First-principles data

NaLaScNbO6 (space group R3)
functional: PBEsol
remark: doubtful: the cell and its end members may not have kept one structure
mixing energy relative to NaLa2NbO6 and NaSc2NbO6 in the R3 structure: -10.09 meV per atom